Simulation summary

Calculations on fergusonite SmNbO4 with HSE06 yield a formation energy per atom of -3.3 eV per atom.